Q: What does r²SCAN give for NbCu₂P₂ [P3̄m1]?
A: The volume is 14.6 Å³ per atom.